According to r2SCAN with HSE06 band edges, P on Se's site in BiIrSe in P213 has a (-1/0) charge transition level above the VBM of 0.01 eV and a (-1/0) charge transition level below the CBM of 1.17 eV.
According to HSE, substitutional F on the O site next to a missing O atom in HfZrO₄ in Pc (compositionally ordered alloy) has a (-3/0) charge transition level above the VBM of 5.09 eV and a (-3/0) charge transition level below the CBM of 0.50 eV.
According to DD-RSH-CAM, substitutional W on the Hf site in HfO₂ in Pca2₁ (remark: further charges may be stable) has a (+1/+2) charge transition level above the VBM of 3.29 eV, a (+1/+2) charge transition level below the CBM of 3.90 eV, a (0/+1) charge transition level above the VBM of 3.63 eV, a (0/+1) charge transition level below the CBM of 3.56 eV, a (-1/0) charge transition level above the VBM of 5.01 eV and a (-1/0) charge transition level below the CBM of 2.17 eV.
According to r2SCAN+U, the (100) face of K₂Co(HPO₃)₂·2H₂O in C2/m (terminated by H over K, from the bulk band edges) has an ionization potential of 4.91 eV.
According to r2SCAN with HSE06 band edges, a missing Y atom in YAG (Y₃Al₅O₁₂) in Ia3̄d has a photoluminescence linewidth at 300 K for recombination of a conduction-band electron with the defect in charge state -2 of 0.74 eV.
At the r2SCAN+rVV10 level, the (102) face of BiCuSe₂ in Pnma (terminated by Se over 2 Cu, from the bulk band edges) shows an electron affinity χ of 4.34 eV.
According to r2SCAN with HSE06 band edges, a F self-interstitial in Rb₂NaAl₆F₂₁ in C2 (at the defect's most favorable μ limit) (remark: By its imaginary polar vibration the perfect crystal would distort at 0 K, and these numbers are for the undistorted form) has a defect formation energy E^f for a mid-gap Fermi level of 1.49 eV.
According to r2SCAN+rVV10 with HSE06 band edges, a F self-interstitial in PNF₂ in Cmc2₁ (at the defect's most favorable μ limit) has a defect formation energy E^f for a mid-gap Fermi level of 1.86 eV.
At the HSE level, the (101̄0) face of CaCo₂F₆ in P3̄1m (terminated by half a layer of CaF₂ over CoF₂, from the bulk band edges) shows an ionization potential of 6.73 eV.
At the HSE level, interstitial Zn in RbZn4(BO3)3 in P2/c (remark: further charges may be stable) shows a (0/+2) charge transition level above the VBM of 3.25 eV and a (0/+2) charge transition level below the CBM of 1.51 eV.
According to HSE, a random solid solution of BaW₀.₇₅Mo₀.₂₅O₄ in I4₁/a has a calculated bandgap of 5.75 eV.
According to r2SCAN+rVV10, ThS₂Br₂ in P1̄ has an average volume per atom of 31.0 Å³ per atom.